We ran r2SCAN+U on monoclinic Fe$_3$GaO$_4$F$_4$ in Pm, monoclinic and found that its maximum on-site magnetic moment is 3.91 μ_B, its saturation magnetic polarisation J$_s$ is 0.00 T and its energetic preference for ferromagnetism over the lowest-lying alternative ordering is -156 meV per magnetic atom. When the yttrium bismuth cobalt oxide YBiCoO6 in No. 2 is calculated with r2SCAN+U+rVV10, the maximum on-site magnetic moment is 1.07 μ_B, the saturation magnetic polarisation J$_s$ is 0.00 T and the energetic preference for ferromagnetism over the lowest-lying alternative ordering is -16 meV per magnetic atom. When TiBO3 in C2/c is calculated with HSE, the computed E$_g$ (direct) is 2.71 eV. When cubic Y$_2$Tc$_2$O$_7$ in Fd-3m, cubic is calculated with r²SCAN, the bulk modulus is 202 GPa. We ran r2SCAN+rVV10 on tetragonal Cs$_2$KMg$_3$P$_3$ in P4/nmm, tetragonal and found that its heat of formation is -0.8 eV/atom. When tetragonal CoGa$_2$ in P4/mmm, tetragonal is calculated with r²SCAN, the theoretical density is 7.84 g/cm³, the atomization energy per atom is 3.63 eV/atom and the Fermi-level density of states is 0.324 per eV per atom. When triclinic YSi$_5$ in P-1, triclinic is calculated with r²SCAN, the atomic volume is 21 Å³/atom. We ran r²SCAN on Fe2CuGe in P-3m1 and found that its maximum on-site magnetic moment is 2.74 μ_B, its saturation magnetic polarisation J$_s$ is 1.23 T, its Fermi-level spin polarization magnitude is 0.00 % and its energetic preference for ferromagnetism over the lowest-lying alternative ordering is 21 meV per magnetic atom. We ran r²SCAN on monoclinic IrSiO$_4$ in P2$_1$, monoclinic and found that its theoretical density is 6.91 g/cm³, its formation energy with respect to competing phases is 78 meV per atom, its atomization energy per atom is 5.77 eV/atom and its Fermi-level density of states is 0.26 per eV per atom. We ran r2SCAN+rVV10 on triclinic La$_2$SiN$_2$S$_2$ in P-1, triclinic and found that its heat of formation is -1.9 eV/atom. We ran r²SCAN on trigonal AgNbS$_3$ in P3$_1$, trigonal and found that its atomic volume is 22 Å³/atom. We ran r²SCAN on monoclinic PdPt$_2$Au in C2/m, monoclinic and found that its magnetization M is 0.0 μB per atom. We ran r²SCAN on rhombohedral Ni$_3$BeSi$_4$ in R-3m, rhombohedral and found that its bulk modulus is 181 GPa. We ran RPBE on tetragonal Dy$_2$ScGe$_2$ in P4/mbm, tetragonal (compare: mixture) (remark: 4f moments left out) and found that its largest magnetic moment on any atom in GGA-RPBE is 0.00 μ_B. We ran the learned potential PET-MAD, at its own relaxed structure and not DFT's on monoclinic Cu$_2$TaAl in Cm, monoclinic and found that its V$_0$ (MLIP-relaxed structure) is 13.68 Å³/atom, its formation energy from a machine learning potential at its own optimized geometries is -0.209 eV/atom and its MLIP energy above competing phases (MLIP-relaxed structures) is 49 meV per atom. We ran r²SCAN on cubic WCrTc$_2$ in Fm-3m, cubic and found that its theoretical density is 12.42 g/cm³, its formation energy with respect to competing phases is 45 meV per atom, its atomization energy per atom is 5.95 eV/atom and its Fermi-level density of states is 0.80 per eV per atom.